Crystal	System	Method	Remark	Minimum Co–C distance between central atom and ligand [Å]	Largest Co–C separation between centre and ligand [Å]	Minimum bond angle θ(C–Co–C) [deg]	Maximum C–Co–C valence angle [deg]
gaseous Co(CF3)(CO)3	name: tricarbonyl(trifluoromethyl)cobalt	ωB97X-D3(BJ)	a ground state's spin is unsure	1.805	1.967	87	175